Calculations on ordered Cs₀.₅Rb₀.₅GeF₃ [Pm] (lattice parameters set to CsKGe₂F₆ values) with N12 yield a calculated Eg (direct) of 3.800 eV.

With AM05, we obtain for K2CaCdSb2 [P-4m2] (-1.2% uniaxial strain along [100]) a calculated Eg (direct) of 0.761 eV.

With r2SCAN, we obtain for ordered Sc₀.₂₅In₀.₂₅Al₀.₅N [R-3m] (under an applied pressure of 2.5 GPa) a calculated Eg (direct) of 2.792 eV.

With SOGGA11-X, we obtain for silver tetrachloroaurate (AgAuCl₄) [C2/c] (+2% equibiaxial strain in (001)) a calculated Eg (direct) of 3.845 eV.

With HSE06, we obtain for GaHg₂CuTe₄ [I-42m] a calculated Eg (direct) of 0.534 eV and a directionally averaged hole effective mass (harmonic mean) of 0.106 mₑ.

With r²SCAN+D3(BJ)-ATM, we obtain for SnCdSiO₅ [C2/c] (under an applied pressure of 8 GPa) a calculated Eg (direct) of 3.505 eV.

With HSE12, we obtain for Cd3Hg2Se5 [I-4m2] (-2% uniaxial strain along [100]) a calculated Eg (direct) of 0.933 eV, a strain-induced change in total energy of 1.769 meV per atom and a uniaxial stress (+ tensile, − compressive) of -0.971 GPa.

With r2SCAN, we obtain for gold(I) chloride (AuCl) [I4₁/amd] a calculated Eg (direct) of 2.149 eV.